Calculated properties

According to r2SCAN, an O atom (bonded to 2 Ga and 1 Zn at 1.82 to 1.96 Å) in InGaZnO₄ (amorphous, low density, 5.53 g/cm³) (defect-free quenched configuration #5) (remark: such values missed their lab check; a learned potential made the glass) has a C_Q(¹⁷O) of 5.14 MHz and an electric-field-gradient (EFG) asymmetry η of 0.60.